Calculated properties

We ran r²SCAN on Mn3Co2RuAs3 in Amm2 and found that its net magnetic moment is 1.41 μB per atom.
When orthorhombic lithium gallium sulfide is calculated with r²SCAN, of the electrons alone, at long wavelengths, the birefringence is 0.044 and the refractive index is 2.131.
When CaMnC in P42/nnm is calculated with r²SCAN, the shear modulus is 45 GPa and the Young's modulus is 112 GPa.
We ran r²SCAN on MoAlGe in P3212 and found that its theoretical band gap is 0.00 eV.
When Tl2Ti2O5 in C2/m is calculated with Boltzmann equation in r²SCAN, the mean width of the phonons, as a share of their frequency, in r2SCAN at 300 K is 10.1 %.
We ran r²SCAN on Y2NiZnSi2 in P-6m2 and found that its bulk modulus is 97 GPa.
We ran r²SCAN+U on K4Ni3O6 in P1 and found that its density is 3.37 g/cm³ and its energy above competing phases is 1 meV/atom.
We ran r²SCANh on Ca2LaTaO6 in Pc (remark: without LO-TO splitting) and found that its highest zone-center phonon frequency is 766 cm⁻¹.